Simulation summary

antiparallel bilayer of PtSe2 on SnS2 with its upper layer shifted 7/12 of the cell's long diagonal from AbC CbA stacking, sites lettered from the bottom, anions in capitals, strained to a common lattice, AbC AcB is at 1/3 by r2SCAN+rVV10 (remark: not checked against measurements) => energy relative to AbC AcB stacking 18.40 meV per unit cell, interlayer spacing between the facing atomic planes 3.172 Å, electrostatic potential step (vacuum above minus below) -94.4 mV
antiparallel-stacked bilayer PtS2 (AbC CbA), at +4% biaxial strain, sites lettered from the bottom, anions in capitals by LDA (remark: not checked against measurements) => energy relative to AbC AcB stacking 139.58 meV per unit cell, interlayer spacing between the facing atomic planes 3.601 Å
antiparallel-stacked bilayer SnSe2 (AbC CbA), at -4% biaxial strain, sites lettered from the bottom, anions in capitals by HSE06-D3(BJ) on r2SCAN+rVV10 geometries (remark: not checked against measurements; sensitive to the layer spacing, which this method didn't relax) => energy relative to AbC AcB stacking 122.17 meV per unit cell
antiparallel bilayer of SnS2 on HfS2 in AbC CbA stacking, sites lettered from the bottom, anions in capitals, strained to a common lattice by HSE06-D3(BJ) on r2SCAN+rVV10 geometries (remark: not checked against measurements; sensitive to the layer spacing, which this method didn't relax) => energy relative to AbC AcB stacking 108.15 meV per unit cell
antiparallel-stacked bilayer ZrSe2 (AbC CbA), at +4% biaxial strain, sites lettered from the bottom, anions in capitals by rev-vdW-DF2 (remark: not checked against measurements; sensitive to the choice of valence shells) => energy relative to AbC AcB stacking 69.74 meV per unit cell, interlayer spacing between the facing atomic planes 3.596 Å
an antiparallel bilayer of HfS2 in AbC CbA stacking, at +2% biaxial strain, sites lettered from the bottom, anions in capitals by rev-vdW-DF2 (remark: not checked against measurements; sensitive to the choice of valence shells) => energy relative to AbC AcB stacking 60.47 meV per unit cell, interlayer spacing between the facing atomic planes 3.515 Å
an antiparallel bilayer of HfSe2 with its upper layer shifted 5/12 of the cell's long diagonal from AbC CbA stacking, at -4% biaxial strain, sites lettered from the bottom, anions in capitals, AbC AcB is at 1/3 by r2SCAN+rVV10 (remark: not checked against measurements) => energy relative to AbC AcB stacking 6.81 meV per unit cell, interlayer spacing between the facing atomic planes 3.237 Å, electrostatic potential step (vacuum above minus below) 54.6 mV
antiparallel bilayer of SnSe2 on ZrSe2 in AbC CbA stacking, sites lettered from the bottom, anions in capitals, strained to a common lattice by HSE06-D3(BJ) on r2SCAN+rVV10 geometries (remark: not checked against measurements; sensitive to the layer spacing, which this method didn't relax) => energy relative to AbC AcB stacking 131.45 meV per unit cell
an antiparallel bilayer of PtSe2 in AbC CbA stacking, at -2% biaxial strain, sites lettered from the bottom, anions in capitals by rev-vdW-DF2 (remark: not checked against measurements; sensitive to the choice of valence shells) => energy relative to AbC AcB stacking 109.76 meV per unit cell, interlayer spacing between the facing atomic planes 3.757 Å